formula  symmetry  system  theory  remark  total magnetic moment per atom [μB per atom]
V3Te4  #12  shear strain of +3% between the [100] and [010] directions  DFT-r2SCAN  -  0.96
CsGdO2  #194  -  DFT-r2SCAN  -  1.75
CrAs2  #205  -  OFR2  -  0.88
IrPt12Ga3  #123  -  DFT-PBEsol  -  0.05
SrMnGa  #129  -  DFT-PBEsol  -  1.03
Ta3Nb4Fe  #123  magnetic moments reversed on every other (110) plane  OFR2  -  0.00
CrCo2PdN  #123  under uniaxial strain of +2.4% in the [001] direction  LAK  -  1.49
V2CoNiSi2  #115  biaxially strained by +0.5% in the (001) plane  mBEEF  doubtful  0.17